First-principles data

Within B3LYP-D4/C-PCM, the rupture of the Si–N linkage of Si(OH)3–NHSiH3 (a molecular model of silicon nitride) on reaction with the F⁻ ion in water (1 further explicit water, etchant at 1 mol/L, associative path) (remark: this method missed its lab check; with so few waters the separated reactants lie too high, so the etchant seems too reactive; ωB97M-V's Si-N barriers are far below those from measured etch rates) is found to have a Gibbs free energy increase at 25 °C between the two points that define the ωB97M-V barrier of 44.2 kJ/mol.

Oxygen replacing arsenic at the intrinsic stacking fault on the (111) plane in aluminum arsenide (space group F-43m) (charge state +1) was studied in HSE06 on r²SCAN geometries (remark: not checked against measurements), where its dopant segregation energy at the site closest to the fault plane, taken from the side of the polar fault with the lower dopant energy, negative values meaning segregation is favored equals -0.019 eV and its dopant segregation energy at the most favorable site near the fault, taken from the side of the polar fault with the lower dopant energy, negative values meaning segregation is favored equals -0.050 eV.